## triclinic BaSi7P10 (space group P1), selenium-on-phosphorus substitution (site 3 of 10), 1/20 substitution
PBEsol results
remark: doubtful
substitution energy: 0.35 eV

## monoclinic Tl2RuCl2Br4 (space group C2/m), (001) surface plane, thickness t = 5.8 Å
HSE06 results
largest spin moment on one atom: 1.630 μB

## monoclinic Nb4MoGe3 (space group C2/c), neutral molybdenum-on-germanium antisite defect (next to 2 Ge and 8 Nb), 32 atoms per supercell, pure elements as reference
PET-OMat-S (machine-learned potential) results
formation energy: 1.93 eV

## orthorhombic Ti2NbVO8 (space group Imm2), (100) surface plane, thickness t = 9.8 Å
LDA results
work function: 5.00 eV

## monoclinic LaScO2 (space group C2/m)
AM05 results
calculated band gap: 0.00 eV

## tetragonal Au3SnSb2 (space group I4/mmm), (100) surface plane, thickness t = 6.0 Å
r²SCAN results
work function: 4.62 eV

## rhombohedral RbK2TiCl6 (space group R-3)
HISS results
remark: doubtful: it includes the strain energy of another functional's geometry
energy of mixing from K3TiCl6 and Rb3TiCl6 in the R-3 structure: 5.986 meV/atom

## tetragonal Ta3VMn2Os2 (space group I4mm)
PBEsol results
volume: 14.3 Å³ per atom